Calculated properties

compound	method	remark	Schottky barrier height for electrons [eV]	Schottky barrier height for holes [eV]
ScNi$_{2}$Ga/InAlP$_{2}$(001)	r2SCAN with HSE06 band edges	this method failed its lab check	0.91	1.32
PdCu$_{3}$/6H-SiC(000$\bar{1}$)	r2SCAN with HSE06 band edges	this method failed its lab check	0.86	2.05
TaNi$_{2}$(110) [I4/mmm]/TiS$_{2}$(0001) [P$\bar{3}$m1]	r2SCAN+rVV10 with HSE06 band edges	this method failed a lab check: a barrier's change between two metals on one substrate	0.23	0.38
W/c-BN(110)	r2SCAN with HSE06 band edges	this method failed its lab check	3.18	2.60